{"compound": "F added to a Si dangling bond backed by two C and one N, near the interface between nitrided SiO2 and the (11-20) face of 4H-SiC", "system": "0.7 Å into the 4H-SiC from interface 2", "method": "HISS", "remark": "one site in one model; the site was built around H, so may be tight; a lower structure may be missing; not checked against measurements", "reaction energy of defect passivation against molecular F2, with the Fermi level half the band gap above the 4H-SiC valence band edge (positive if endothermic, negative if exothermic) [eV]": -5.97, "passivation energy E_pass (HF in, 1/2 H2 out, negative = exothermic) at midgap Fermi level of 4H-SiC [eV]": -2.93}